Computed values

Formula	Symmetry	Case	Functional	Remark	Result
C12H12Br2Cl2AgN2	P-1	-	MVS	-	density of electronic states g(E) within roughly 0.4 eV on either side of the Fermi level 0.091 states/eV per atom
tantalum niobium molybdenum carbide (TaNb2MoC4)	P-1	P-1-type ordering	HSE	doubtful: the cells may differ in a second way, such as a distortion that only some of them made, so their differences needn't come from the stated change	density of electronic states g(E) within roughly 0.4 eV on either side of the Fermi level 0.227 states/eV per atom
intermetallic CrRh2Sn	I4/mmm	-	MS0	-	density of electronic states g(E) within roughly 0.4 eV on either side of the Fermi level 0.341 states/eV per atom; maximum site-projected spin moment 2.901 μ_B
yttrium nickel cadmium nitride (Y3Ni3Cd2N2)	R-3m	-	GGA-PBEsol	-	density of electronic states g(E) within roughly 0.4 eV on either side of the Fermi level 0.536 states/eV per atom